Formula, Symmetry, System, Functional, Remark, Result
clean NiAl(110) surface, -, "ordered monolayer of the thiol C11H24OS (R-SH → RS* + ½ H2, R = 11-hydroxyundecyl), 3.46 × 10¹⁴ molecules/cm², 2 per cell", rev-vdW-DF2, this kind of calculation missed its lab check; such changes were mostly too negative, WF shift vs. uncoated substrate -1.48 eV
the reaction Co(CH2CHCH2)(CO)3* → Co(CH2CHCH2)(CO)2* + CO* on Si-terminated CoSi2(111) precovered with 2.7 N(CH3)2 per nm², -, 1.49 nm² cell, harmonic transition-state theory on rev-vdW-DF2, "this method missed its lab check on clean surfaces' barriers; the path may rise further; only an estimate, as no saddle converged; may be too fast, as any rise to the separated fragments isn't counted", "200 °C forward rate constant, log10(k/s⁻¹) 7.4; 300 °C forward rate constant, log10(k/s⁻¹) 8.0; 400 °C forward rate constant, log10(k/s⁻¹) 8.5"
the reaction Ru(chd)(CO)3* → Ru(CO)3* + chd* on Ru(10-15) precovered with 11.8 H per nm², -, "1.69 nm² cell, chd: 1,3-cyclohexadiene", optB88-vdW//rev-vdW-DF2, the same calculation in rev-vdW-DF2 missed its lab check on clean surfaces' barriers; the clean surface was searched harder than the layer; DFT didn't follow the whole path; it binds differently on the clean surface; the clean surface's value is doubtful, "change in transition-state energy from the clean surface, with both energies relative to the gas 2.19 eV"
interstitial fluorine in amorphous indium gallium zinc oxide (In:Ga:Zn = 1:4:1), -, "site where it relaxes to a fluoride ion in the -1 charge state, F coordinated to two Ga (1.94, 2.19 Å) and one In (2.22 Å), Fermi level at the CBM, referenced to ½F2", DD-PBE0, a learned potential made the glass; not checked against measurements; one site in one model; includes a lasting rearrangement of the glass, formation energy at charge -1 -3.67 eV
FSG (SiOF) with 7 at.% F (modeled as Si36F8O68), -, "one Kr atom, at one cell's bottleneck, in a ring of 10 Si and 10 O atoms, centred 1.65 Å from the nearest atom of the undisturbed glass, closest contact Kr to F 2.71 Å", r2SCAN on r2SCAN+rVV10 geometries, not checked against measurements; the glass is a bond-switching model, "activation energy for permeation, from the gas phase to the top of the easiest path through the glass 1.62 eV; diffusion energy barrier ΔE_diff (top of the easiest pathway through the glass, with the lowest-energy site as zero) 1.67 eV"
bare β-Ga2O3(010), -, "band of the symmetric Mo-O stretch of O bonded to Ga and Mo (mixed with the Ga-O stretch of O bonded to Ga and Mo; one mode per cell) at the reacting site after the step MoO2Cl2 → MoO2Cl* + Cl*, 1.4 nm² cell", PBEsol, "such values missed their lab check in r2SCAN+rVV10; other bonds also changed, which the equation doesn't show; the product may have lower forms", harmonic frequency ω 858 cm-1
ceric oxide, No. 225, "fluorite structure, uniaxial tension along [100], all other stress components relaxed", RPBE, past the first instability in r2SCAN, tensile Cauchy stress σ at a strain of 22.5% 48.4 GPa; tensile Cauchy stress σ at a strain of 25% 51.8 GPa; tensile Cauchy stress σ at a strain of 27.5% 54.8 GPa; tensile Cauchy stress σ at a strain of 30% 57.3 GPa; tensile Cauchy stress σ at a strain of 32.5% 59.4 GPa; tensile Cauchy stress σ at a strain of 35% 60.9 GPa
diffusion of the pair of substitutional P and a vacancy on Si sites along the (103)[010] symmetric tilt grain boundary in C11b WSi2, -, -, PBEsol, not checked against measurements, energy change on moving the defect from bulk WSi2 to the boundary (negative if energetically favourable) -1.13 eV
monoclinic hafnium(IV) oxide, No. 14, "Al_Hf-La_Hf complex, charge -1, spin 1/2, about C1 symmetry, nucleus: Hf with 7 O at 2.02 to 2.30 Å, 3.59 Å from the atom with the most spin", r2SCAN on HSE06 geometries, this charge is never the stable one, net unpaired spin inside the atomic Voronoi polyhedron -0.002 electrons
reaction 1/2 [Cu(iPr-amd)]2(g) + 1/2 [Al(N(CH3)2)3]2(g) → Cu(s) + Al(N(CH3)2)2(iPr-amd)(g) + CH3NCH2(g) + 1/2 H2(g), -, "iPr-amd: N,N'-diisopropylacetamidinate", ωB97M(2) with measured sublimation enthalpies, the same calculation in ωB97M-V missed its lab check, ΔH_298K for the reaction 0.84 eV
B atom occupying an Ta site in amorphous TaB2, -, site average, RPBE on r2SCAN geometries, not checked against measurements; a learned potential made the glass, substitutional formation energy referenced to bulk B and bulk Ta 2.93 eV
reaction SiH4* → SiH3* + H* on Ru/Si-terminated CsCl-type RuSi(110) precovered with 8.2 Cl per nm², -, periodic surface cell of 0.97 square nanometres, r2SCAN+rVV10//rev-vdW-DF2, "the same calculation in rev-vdW-DF2 missed its lab check on clean surfaces' barriers; the layer has a lower arrangement that the search missed; the surface itself rearranges; the layer rearranges into a higher form than its reference, and a lower one may exist; the search may have missed a lower arrangement of the layer; any barrier to entering the layer is left out", saddle-point energy with respect to the gaseous reactant -0.23 eV
α-aluminum(III) oxide, -, "N_i, charge state +3", r2SCAN + T-matrix, not checked against measurements; the defect's scattering is probably a little low; a charged defect's resonance can depend on the cell's size, "lowest resonance frequency in phonon scattering from the phase shifts, including broad resonances 5.3 THz"
a-In–Ga–Zn–O with cation ratio In:Ga:Zn = 5:1:6, -, "O atom (bonded to 1 In and 2 Zn; to 2 In and 2 Zn without the defect; 3.49 Å from the defect) at an O vacancy with one H 3.2 Å away (charge -1; as H on metal; the missing O was bonded to 1 In, 1 Ga and 1 Zn; the metals nearest to the vacant site are In at 1.7 Å, In at 2.0 Å, In at 2.3 Å, Zn at 2.3 Å and Zn at 3.7 Å)", HSE06 on r2SCAN geometries, "such values missed their lab check; a learned potential made the glass; the structure isn't a minimum in HSE06; metals trap two of the electrons, and in HSE06 such forms are almost never as stable as charge +1", ¹⁷O quadrupole coupling constant (C_Q) 2.91 MHz
hydrogen at an interstitial site near the junction of orthorhombic-phase HfO2(100) and amorphous Al2O3, -, "0.7 Å into orthorhombic HfO2 from interface 1, bonded to 1 O in charge state +1 and to 2 Hf in charge state -1", HISS, one site in one model; shallow levels aren't counted; its depth differs with its charge, lowest-energy charge state with the Fermi level at the valence-band maximum of orthorhombic HfO2 1 e; most stable charge state for EF at the conduction band minimum of orthorhombic HfO2 -1 e
gallium mononitride, -, "Be_Ga-F_i complex, charge -1, spin 1/2, about Cs symmetry, nucleus: Ga with 4 N at 1.87 to 1.96 Å, 1.87 Å from the atom with the most spin", HSE06, the isotropic part lacks core polarization, principal value of A(⁶⁹Ga) closest to zero -99.1 MHz; gallium-69 hyperfine parameter along the principal axis of second-strongest coupling -102 MHz; principal value of A(⁶⁹Ga) with the greatest magnitude -104 MHz